Simulation summary

Compound & System & Functional & Remark & Result \\
\hline
Ga$_{2}$O$_{3}$ in the amorphous phase & O atom (neighbours Ga at 1.82 Å (which has 4 O), Ga at 1.86 Å (4 O), Ga at 2.13 Å (5 O)), quench 6, defect-free, rearranged to lower energy, 1 eV broadening, energies calibrated to expt. ZnO peak & LAK with a full core hole on r2SCAN geometries & not checked against measurements; a learned potential made the glass & peak cross-section of the O K-edge absorption (1st of 2 peaks) 1.00 Mb; peak cross-section of the O K-edge absorption (2nd of 2 peaks) 0.72 Mb \\
a-InGaZnO$_{4}$ (low density, 5.53 g/cc) & O atom (neighbours Ga at 1.90 Å (which has 4 O), Ga at 1.97 Å (4 O), Zn at 2.09 Å (4 O), In at 2.36 Å (5 O)), pristine, quenched model 8, 1 eV broadening, energies calibrated against the measured ZnO peak & LAK with a full core hole on r2SCAN geometries & not checked against measurements; a learned potential made the glass & peak cross-section of the O K-edge absorption (1st of 3 peaks) 1.55 Mb; peak cross-section of the O K-edge absorption (2nd of 3 peaks) 0.83 Mb; peak cross-section of the O K-edge absorption (3rd of 3 peaks) 0.50 Mb \\
amorphous indium-zinc oxide (2:1 In:Zn) & O atom (neighbours In at 2.09 Å (which has 4 O), In at 2.15 Å (6 O), In at 2.16 Å (3 O); 2.3 Å from the defect) at an O vacancy (charge 0; the missing O was bonded to 2 In and 2 Zn; nearest metals In at 1.7 Å, Zn at 2.2 Å, In at 2.4 Å, Zn at 2.6 Å and Zn at 3.3 Å), spectral broadening 1 eV, measured ZnO peak used as the energy calibration standard & r2SCAN with a full core hole & not checked against measurements; a learned potential made the glass & peak cross-section of the O K-edge absorption (1st of 4 peaks) 1.10 Mb; peak cross-section of the O K-edge absorption (2nd of 4 peaks) 0.60 Mb; peak cross-section of the O K-edge absorption (3rd of 4 peaks) 0.52 Mb; peak cross-section of the O K-edge absorption (4th of 4 peaks) 0.39 Mb \\
In-Ga-Zn oxide (amorphous, 2:1:3 metal atomic ratio) & O atom (neighbours Zn at 1.88 Å (which has 3 O), In at 2.07 Å (5 O), In at 2.15 Å (5 O), Zn at 2.22 Å (5 O)), pristine, quenched model 3, 1 eV broadening, energies calibrated against the measured ZnO peak & r2SCAN with a full core hole & not checked against measurements; a learned potential made the glass & peak cross-section of the O K-edge absorption (1st of 2 peaks) 1.07 Mb; peak cross-section of the O K-edge absorption (2nd of 2 peaks) 0.64 Mb \\
amorphous gallium-zinc oxide (1:1 Ga:Zn) & O atom (neighbours Ga at 1.92 Å (which has 4 O), Ga at 1.95 Å (4 O), Ga at 1.98 Å (4 O), Zn at 2.22 Å (4 O)), pristine, quenched model 5, 1 eV broadening, energies calibrated against the measured ZnO peak & r2SCAN with a full core hole & not checked against measurements; a learned potential made the glass & peak cross-section of the O K-edge absorption (1st of 2 peaks) 1.72 Mb; peak cross-section of the O K-edge absorption (2nd of 2 peaks) 0.94 Mb \\
In-Ga-Zn oxide (amorphous, 1:1:2 metal atomic ratio) & O atom (neighbours Zn at 1.90 Å (which has 4 O), Zn at 1.93 Å (4 O), In at 2.14 Å (5 O)), pristine, quenched model 5, 1 eV broadening, energies calibrated against the measured ZnO peak & r2SCAN with a full core hole & not checked against measurements; a learned potential made the glass & peak cross-section of the O K-edge absorption (1st of 3 peaks) 0.82 Mb; peak cross-section of the O K-edge absorption (2nd of 3 peaks) 0.95 Mb; peak cross-section of the O K-edge absorption (3rd of 3 peaks) 0.38 Mb \\
amorphous gallium-zinc oxide (5:1 Ga:Zn) & O atom (neighbours Ga at 1.82 Å (which has 5 O), Zn at 1.89 Å (4 O), Zn at 1.99 Å (3 O); 2.48 Å from the defect) at an O vacancy (charge 0; the missing O was bonded to 2 Ga and 2 Zn; nearest metals Zn at 1.6 Å, Ga at 1.6 Å, Zn at 2.2 Å, Ga at 2.3 Å and Ga at 3.2 Å), spectral broadening 1 eV, measured ZnO peak used as the energy calibration standard & LAK with a full core hole on r2SCAN geometries & not checked against measurements; a learned potential made the glass & peak cross-section of the O K-edge absorption (1st of 2 peaks) 1.14 Mb; peak cross-section of the O K-edge absorption (2nd of 2 peaks) 0.52 Mb \\
In-Ga-Zn oxide (amorphous, 4:1:1 metal atomic ratio) & O atom (neighbours Ga at 1.88 Å (which has 4 O), Ga at 1.96 Å (4 O), Zn at 2.15 Å (3 O), In at 2.16 Å (5 O); 2.33 Å from the defect) at an O vacancy (charge 0; the missing O was bonded to 2 In, 1 Ga and 1 Zn; nearest metals Zn at 1.7 Å, Ga at 2.0 Å, In at 2.4 Å, In at 2.6 Å and Ga at 3.2 Å), spectral broadening 1 eV, measured ZnO peak used as the energy calibration standard & LAK with a full core hole on r2SCAN geometries & not checked against measurements; a learned potential made the glass & peak cross-section of the O K-edge absorption (1st of 3 peaks) 1.06 Mb; peak cross-section of the O K-edge absorption (2nd of 3 peaks) 0.91 Mb; peak cross-section of the O K-edge absorption (3rd of 3 peaks) 0.33 Mb \\
amorphous In-Ga-Zn oxide (In:Ga:Zn = 2:3:1) & O atom (neighbours Zn at 1.90 Å (which has 4 O), Ga at 2.06 Å (5 O), In at 2.15 Å (6 O), In at 2.33 Å (6 O)), defect-free, quenched sample 6, rearranged to a lower form, 1 eV broadening, energy scale calibrated to ZnO's measured peak & r2SCAN with half a core hole & not checked against measurements; a learned potential made the glass & peak cross-section of the O K-edge absorption (1st of 3 peaks) 1.16 Mb; peak cross-section of the O K-edge absorption (2nd of 3 peaks) 1.05 Mb; peak cross-section of the O K-edge absorption (3rd of 3 peaks) 0.48 Mb \\
amorphous indium-gallium oxide (1:5 In:Ga) & O atom (neighbours Ga at 1.98 Å (which has 5 O), Ga at 1.99 Å (5 O), In at 2.08 Å (4 O)), pristine, quenched model 7, 1 eV broadening, energies calibrated against the measured ZnO peak & r2SCAN with a full core hole & not checked against measurements; a learned potential made the glass & peak cross-section of the O K-edge absorption (1st of 4 peaks) 1.05 Mb; peak cross-section of the O K-edge absorption (2nd of 4 peaks) 0.81 Mb; peak cross-section of the O K-edge absorption (3rd of 4 peaks) 0.81 Mb; peak cross-section of the O K-edge absorption (4th of 4 peaks) 0.37 Mb \\
amorphous indium-zinc oxide (5:1 In:Zn) & O atom (neighbours Zn at 1.92 Å (which has 4 O), In at 2.04 Å (4 O), In at 2.07 Å (5 O)), pristine, quenched model 4, 1 eV broadening, energies calibrated against the measured ZnO peak & r2SCAN with a full core hole & not checked against measurements; a learned potential made the glass & peak cross-section of the O K-edge absorption (1st of 4 peaks) 1.05 Mb; peak cross-section of the O K-edge absorption (2nd of 4 peaks) 0.61 Mb; peak cross-section of the O K-edge absorption (3rd of 4 peaks) 0.60 Mb; peak cross-section of the O K-edge absorption (4th of 4 peaks) 0.46 Mb \\